Computed values

According to r²SCAN, intermetallic Y2ScIn3 [P4/mmm, tetragonal] has a width of hyperbolic range of 0.00 eV and a mean interband ε2 from 800 to 2500 nm of 35.
According to r²SCAN, intermetallic Ca3Mg [P6_3/mmc, hexagonal] has a width of hyperbolic range of 0.00 eV and a mean interband ε2 from 800 to 2500 nm of 30.
According to r²SCAN+rVV10, 2H-VTe2 has a width of hyperbolic range of 0.00 eV and a mean interband ε2 from 800 to 2500 nm of 13.
According to r²SCAN, intermetallic LaCuSn2 [Cmcm, orthorhombic] has a width of hyperbolic range of 0.00 eV and a mean interband ε2 from 800 to 2500 nm of 38.
At the r²SCAN+rVV10 level, Cs3Ag2HgCl9 (cesium silver mercury chloride) [P-3m1, trigonal] shows a width of hyperbolic range of 0.00 eV and a mean interband ε2 from 800 to 2500 nm of 4.6.
According to r²SCAN, intermetallic Ti2AgAu [Pmma, orthorhombic] has a width of hyperbolic range of 0.00 eV and a mean interband ε2 from 800 to 2500 nm of 28.
According to r²SCAN, Sc4Rh2PdSn [R-3m] has a width of hyperbolic range of 0.00 eV and a mean interband ε2 from 800 to 2500 nm of 34.
According to r²SCAN, intermetallic MgNi2Ga2 [P4/mbm, tetragonal] has a width of hyperbolic range of 0.00 eV and a mean interband ε2 from 800 to 2500 nm of 26.
At the r²SCAN level, intermetallic LaCu2GaAl [I-4m2, tetragonal] shows a width of hyperbolic range of 0.00 eV and a mean interband ε2 from 800 to 2500 nm of 31.
At the r²SCAN level, intermetallic BaPtIn3 [I4mm, tetragonal] shows a width of hyperbolic range of 0.00 eV and a mean interband ε2 from 800 to 2500 nm of 31.
According to r²SCAN, intermetallic SrAuSn4 [Cmcm, orthorhombic] has a width of hyperbolic range of 0.00 eV and a mean interband ε2 from 800 to 2500 nm of 40.
At the r²SCAN level, Ca2Ir2Sn [Immm] shows a width of hyperbolic range of 0.00 eV and a mean interband ε2 from 800 to 2500 nm of 14.
According to r²SCAN, Pd3GeSe [Pmc2_1, orthorhombic] has a width of hyperbolic range of 0.00 eV and a mean interband ε2 from 800 to 2500 nm of 39.
According to r²SCAN, La2AsO2 [I4/mmm, tetragonal] has a width of hyperbolic range of 1.56 eV and a mean interband ε2 from 800 to 2500 nm of 0.38.
At the r²SCAN level, Sc3RhZn8 [R3m] shows a width of hyperbolic range of 0.00 eV and a mean interband ε2 from 800 to 2500 nm of 44.
At the r²SCAN level, intermetallic Pd5AuBi [P4/mmm, tetragonal] shows a width of hyperbolic range of 0.00 eV and a mean interband ε2 from 800 to 2500 nm of 34.